monoclinic Mo$_5$Ag$_3$Ni$_2$ [Cm] (at 10 GPa) was studied in HSE06, where its N(E) within ~0.2 eV of E$_F$ equals 0.466 states/eV per atom. Pb4N2HBr [R-3m] was studied in SevenNet-l3i5 (machine-learned potential), where its V/N equals 21.2 A^3/atom. Within MACE-MPA-0 (machine-learned potential), hexagonal CrW$_3$C$_2$N$_2$ [P$\bar{6}$m2] is found to have a V/N of 9.9 A^3/atom. orthorhombic MnFe$_2$Ni$_5$ [Cmmm] was studied in PBEsol, where its N(E) within ~0.2 eV of E$_F$ equals 0.896 states/eV per atom, its spin polarisation near the Fermi level equals -16.22 %, its maximum site-projected spin moment equals 2.755 Bohr magnetons, its E$_{MAE}$ (easy axis > 0) equals 0.009 meV atom⁻¹, its magneto-crystalline anisotropy energy (MAE) per volume (positive values favour an easy axis) equals 0.132 MJ/m³ and its orbital magnetic moment μ$_L$ of the most magnetic species equals 0.009 Bohr magnetons. tetragonal ordered TiAuAl$_{0.5}$In$_{0.5}$ [P$\bar{4}$m2] was studied in LDA, where its G$_{VRH}$ equals 55.64 GPa, its Young's modulus E in the Hill approximation equals 146.8 GPa, its elastic stiffness constant C$_{11}$ equals 218.6 GPa, its elastic stiffness constant C$_{12}$ equals 79.98 GPa and its elastic stiffness constant C$_{13}$ equals 108.3 GPa. Within DD-r2SCANH, cubic ScGaBr$_6$ [Fm$\bar{3}$m] is found to have a calculated band gap of 2.14 eV. orthorhombic Rh$_5$Cu$_2$ [Immm] (uniaxially strained by -2.4% along [001]) was studied in HSE12s, where its calculated band gap equals 0.00 eV. orthorhombic V$_3$In [Cmcm] was studied in PET-OMAD-S (machine-learned potential) (remark: doubtful: it relaxed to a cell whose proportions differ from the given one's by over 8%), where its V/N equals 15.0 A^3/atom. monoclinic In$_4$N$_3$P [Cm] ((001)-plane biaxial strain: +2.4%) was studied in N12, where its strain energy E$_s$ equals 10.58 meV atom⁻¹ and its average of the two in-plane principal stresses (tension taken as positive) equals 4.125 GPa. Within PBEsol, orthorhombic AlMo$_5$ [Cmmm] ((010)-plane biaxial strain: +1.5%) is found to have a N(E) within ~0.2 eV of E$_F$ of 0.824 states/eV per atom, a strain energy E$_s$ of 6.881 meV atom⁻¹ and an average of the two in-plane principal stresses (tension taken as positive) of 4.951 GPa. Y4Hf3 [I4/mmm] was studied in PBEsol, where its elastic stiffness constant C$_{33}$ equals 75.05 GPa, its elastic stiffness constant C$_{44}$ equals 38.24 GPa, its Poisson's ratio (Voigt–Reuss–Hill average) equals 0.285, its polycrystalline P-wave velocity equals 3.459 km s⁻¹, its polycrystalline shear wave velocity equals 1.897 km s⁻¹ and its θ$_D$ from elastic constants equals 211.9 K. orthorhombic TaV$_2$WTe$_8$ [Imm2] (using the TaNb$_2$WTe$_8$ cell parameters) was studied in PBEsol+DMFT, where its long-time d-shell moment in the paramagnet (maximum over sites) equals 0.934 Bohr magnetons, its largest instantaneous d-electron local moment equals 2.086 Bohr magnetons and its quasiparticle mass enhancement equals 1.716.